Task: estimate the BEEF-vdW result for Ra2CuPoO6 [Fm-3m].
Answer: D(E) averaged from about 0.4 eV below to about 0.4 eV above E<sub>F</sub> 0.367 states/eV per atom

Q: What does DFT (r2SCAN) give for In substituting for Au in Sr5Au2Ag [Fmmm] (1 in 8)?
A: The D(E) averaged from about 0.4 eV below to about 0.4 eV above E<sub>F</sub> is 0.693 states/eV per atom.

Task: estimate the HISS result for a Mn-for-Ir substitution (Mn<sub>Ir</sub>) in CaNb<sub>2</sub>Ir<sub>2</sub> [I4/mmm, #139] (on 1 of 10 sublattice sites).
Answer: D(E) averaged from about 0.4 eV below to about 0.4 eV above E<sub>F</sub> 0.357 states/eV per atom

Task: estimate the r²SCAN+SOC result for Ba<sub>3</sub>Ag<sub>2</sub> [R-3, #148].
Answer: D(E) averaged from about 0.4 eV below to about 0.4 eV above E<sub>F</sub> 0.992 states/eV per atom